* planar-constrained hexagonal h-AlN with 8.33% of the cations replaced by Mg and 8.33% by Si, wz (0001) in-plane lattice, ε$_{∥}$ = -3%, 1 SQS, Al$_{40}$Mg$_{4}$Si$_{4}$N$_{48}$: r2SCAN+rVV10 volume per cation site 18.48 Å³, c/a ratio 1.555, mean in-plane stress (positive if tensile) -52.8 GPa
* (Ca, Hf)-codoped w-GaN with Ca on 16.7% and Hf on 16.7% of cation sites, (0001) film, 0% biaxial strain, Ga$_{32}$Ca$_{8}$Hf$_{8}$N$_{48}$ SQS cell, homogeneous polarization switching via the h-BN-like structure: r2SCAN+rVV10 volume per cation site (at the transition state) 24.30 Å³, c/a ratio (at the transition state) 1.496, calculated band gap (at the transition state) 1.9 eV
* wurtzite GaN with Mg on 16.7% of the cation sites and Ti on 16.7% of the cation sites, (0001) film at -2% biaxial strain, one quasi-random Ga32Mg8Ti8N48 cell, lowest unconstrained path found for polarization reversal in 48 formula units: r2SCAN+rVV10 volume per cation site (at the transition state) 23.25 Å³, c/a ratio (at the transition state) 1.695, calculated band gap (at the transition state) 1.9 eV
* polar orthorhombic (Pca21) ZrO2 with Sr on 6.25% of the cation sites and compensating vacancies on 3.12% of the O sites, clamped to the polar phase's (111) plane at 0% biaxial strain, in its own lowest orientation, one quasi-random Zr30Sr2O62 cell: r2SCAN+rVV10 volume per cation site 34.42 Å³, mean in-plane stress (positive if tensile) 0.0 GPa
* vacancy-compensated Gd-doped HfO$_{2}$ in the antipolar Pbca structure, 6.25% Gd on cation sites, 1.56% V_O on O sites, epitaxially strained to the (111) plane of the polar phase at +1% biaxial strain, in its own lowest-energy orientation, single Hf$_{30}$Gd$_{2}$O$_{63}$ SQS: r2SCAN+rVV10 volume per cation site 33.86 Å³, mean in-plane stress (positive if tensile) 4.1 GPa
* non-polar orthorhombic (Pbcn) HfO2 with Sc on 3.12% of the cation sites and H on 1.56% of the anion sites, stress-free, one quasi-random Hf31ScO63H cell: r2SCAN+rVV10 volume per cation site 36.39 Å³
* wurtzite GaN with In on 8.33% of the cation sites, (0001) film at -1% biaxial strain, one quasi-random Ga44In4N48 cell, uniform polarization reversal through the layered hexagonal structure: r2SCAN+rVV10 volume per cation site (at the transition state) 22.98 Å³, c/a ratio (at the transition state) 1.659, calculated band gap (at the transition state) 2.3 eV
* antipolar orthorhombic (Pbca) ZrO2 with Ti on 12.5% of the cation sites, clamped to the polar phase's (111) plane at +2% biaxial strain, in its own lowest orientation, one quasi-random Zr28Ti4O64 cell: r2SCAN+rVV10 volume per cation site 33.81 Å³, mean in-plane stress (positive if tensile) 8.2 GPa
* wurtzite ZnO with S on 8.33% of the anion sites, stress-free, Zn48O44S4 cell: r2SCAN+rVV10 volume per cation site 24.41 Å³, c/a ratio 1.615, mean internal parameter u 0.3787
* orthorhombic antipolar Hf$_{0.25}$Zr$_{0.75}$O$_{2}$ (space group No. 61, Pbca) containing silicon on 6.25% of its cation sites, fully relaxed, single Zr$_{23}$Hf$_{7}$Si$_{2}$O$_{64}$ SQS: r2SCAN+rVV10 volume per cation site 33.06 Å³
* antipolar orthorhombic (Pbca) ZrO2 with Gd on 12.5% of the cation sites and compensating vacancies on 3.12% of the O sites, clamped to the polar phase's (111) plane at 0% biaxial strain, in its own lowest orientation, one quasi-random Zr28Gd4O62 cell: r2SCAN+rVV10 volume per cation site 34.64 Å³, mean in-plane stress (positive if tensile) -0.2 GPa
* wurtzite-structure GaN with 33.3% of its cation sites occupied by Lu, (0001) thin film, -3% epitaxial strain, one Ga$_{32}$Lu$_{16}$N$_{48}$ SQS supercell, lowest unconstrained path found for ferroelectric switching of 48 f.u.: r2SCAN+rVV10 volume per cation site (at the transition state) 25.80 Å³, c/a ratio (at the transition state) 1.724, calculated band gap (at the transition state) 2.3 eV